Task: estimate the r²SCAN result for Th3P4 in I-43d.
Answer: lattice thermal conductivity in its best direction at 600 K by the Boltzmann equation in r2SCAN 2.18 W/(m K), free path beyond which half of the heat is carried at 600 K by the Boltzmann equation in r2SCAN 16.7 nm, mean lattice thermal conductivity with one isotope of each element at 600 K by the Boltzmann equation in r2SCAN 2.18 W/(m K), share of the heat-carrying phonons' scattering that is by four-phonon collisions at 600 K by the Boltzmann equation in r2SCAN 8 %, lattice thermal conductivity along a at 600 K by the Boltzmann equation in r2SCAN 2.18 W/(m K) and lattice thermal conductivity along b at 600 K by the Boltzmann equation in r2SCAN 2.18 W/(m K)

Q: What does r²SCAN give for AlVO4 in Cmcm (temperature: 600)?
A: The lattice thermal conductivity in its best direction at 600 K by the Boltzmann equation in r2SCAN is 11.30 W/(m K), the mean lattice thermal conductivity with one isotope of each element at 600 K by the Boltzmann equation in r2SCAN is 9.98 W/(m K), the share of the heat-carrying phonons' scattering that is by four-phonon collisions at 600 K by the Boltzmann equation in r2SCAN is 7 % and the free path beyond which half of the heat is carried at 600 K by the Boltzmann equation in r2SCAN is 17.3 nm.